When tetrakis(tert-butoxo)hafnium adsorbed on a full inhibitor layer of bis(dimethylamino)dimethylsilane (bound by SiMe2(NMe2)2 → SiC6H17N2* + ½ H2; 1.9 per nm²) on bare Ru(0001) (1.57 nm² cell) is calculated with r2SCAN+rVV10, the smallest adsorbate–inhibitor H–H separation is 2.15 angstrom, the vertical distance of the precursor's Hf above the undisturbed layer's highest heavy atom is 2.5 angstrom and the Bader net charge of the adsorbate is -0.01 e.